First-principles data

ring → chain transition of a C6 cluster adsorbed on the (0001) face of Ru, chain-C6: a chain of bare carbon atoms, ring-C6: a ring of bare carbon atoms | rev-vdW-DF2 | r‡(C–C), breaking bond 2.02 angstrom | transition-state imaginary-mode wavenumber with immobile slab atoms, sign dropped 532 cm-1 | transition-state net Bader charge of the adsorbate -1.48 e | zero-point energy contribution to the forward activation barrier -0.07 eV